First-principles data

Cu (111), bare, (2,4-dimethylpentadienyl)(ethylcyclopentadienyl)ruthenium adsorbed on a full inhibitor layer of aniline (bound by aniline → C6H6N* + ½ H2; 5.4 per nm²), 1.48 nm² cell by rev-vdW-DF2//r²SCAN+rVV10 (remark: not checked against measurements) → molecular adsorption energy (negative if bound) -0.46 eV
a-HfO2 slab with 6.7 surface OH per nm², tetrakis(ethylmethylamido)hafnium adsorbed on a full inhibitor layer of ethanol (bound by EtOH + OH* → C2H5O* + H2O; 5.9 per nm²), less one molecule per cell,, 1.19 nm² cell by HSE06-D3(BJ)//r²SCAN+rVV10 (remark: not checked against measurements; crowded by its periodic images; one patch of a glass that a learned potential made) → molecular adsorption energy (negative if bound) -1.08 eV
W (110), bare, MoCl5 adsorbed on a full inhibitor layer of phenylphosphonic acid (bound by PhPO3H2 → PC6H6O3* + ½ H2; 2.0 per nm²), less one molecule per cell,, 1.48 nm² cell by rev-vdW-DF2//r²SCAN+rVV10 (remark: not checked against measurements) → molecular adsorption energy (negative if bound) -6.13 eV
bare TiN(100) slab, trihydrido(trimethylamine)aluminium adsorbed on a full inhibitor layer of butanethiol (bound by BuSH → C4H9S* + ½ H2; 5.6 per nm²), less one molecule per cell,, 1.78 nm² cell by rev-vdW-DF2//r²SCAN+rVV10 (remark: not checked against measurements; its electronic state is in doubt; the adsorbed precursor has a lower state, perhaps behind a barrier; the reference layer relaxed to a lower form) → molecular adsorption energy (negative if bound) -0.35 eV
amorphous Si3N4 with 4.3 NH2 and 4.3 NH per nm², carrying the product of CoCp(CO)2 → Co(C5H5)(CO)* + CO, H2 adsorbed, 1.16 nm² cell by r²SCAN+rVV10 (remark: not checked against measurements; one patch of a glass that a learned potential made; the precursor's own reaction is doubtful; the slab has a lower form) → molecular adsorption energy (negative if bound) -0.11 eV
Ru (0001), bare, bis(ethylcyclopentadienyl)ruthenium adsorbed on a full inhibitor layer of butyltrihydroxysilane (bound by Si(nBu)(OH)3 → SiC4H11O3* + ½ H2; 5.1 per nm²), less one molecule per cell,, 1.57 nm² cell by r²SCAN+rVV10 (remark: not checked against measurements; the reference layer relaxed to a lower form) → molecular adsorption energy (negative if bound) -0.59 eV
dried amorphous SiO2, with strained, exposed Si and 1.4 free OH per nm², tetrakis(dimethylamido)hafnium adsorbed on a full inhibitor layer of aniline (bound by aniline → C6H6N* + H*; 1.4 per nm²), 1.45 nm² cell by HSE06-D3(BJ)//r²SCAN+rVV10 (remark: not checked against measurements; one patch of a glass that a learned potential made; the slab has a lower form) → molecular adsorption energy (negative if bound) -1.84 eV
OH- and H-passivated Si(100)-(2×1) with one of each on every dimer and the OH groups lined up on a single side of the row, tricarbonyl(trimethylenemethane)ruthenium adsorbed on a full inhibitor layer of (dimethylamino)trimethylsilane (bound by SiMe3(NMe2) + H* → SiC3H9* + C2H7N; 3.4 per nm²), less one molecule per cell,, 1.18 nm² cell by r²SCAN+rVV10 (remark: not checked against measurements) → molecular adsorption energy (negative if bound) -0.75 eV
disordered RuO2 layer on Ru(0001), with 3.8 OH per nm² (a model of ruthenium's native oxide), tetrakis(dimethylamido)hafnium adsorbed on a full inhibitor layer of butanethiol (bound by BuSH + OH* → C4H9S* + H2O; 3.8 per nm²), 1.57 nm² cell by optB88-vdW//r²SCAN+rVV10 (remark: not checked against measurements; includes a rearrangement of the surface; its electronic state is in doubt; one patch of a glass that a learned potential made) → molecular adsorption energy (negative if bound) -1.14 eV